First-principles data

Rb$_3$CrO$_4$ in I-42m; LDA+U; net magnetic moment 0.12 μB per atom
MgRhSi$_2$ in P2$_1$/m; PET-OMat-S (machine-learned potential); volume 16.3 Å³ per atom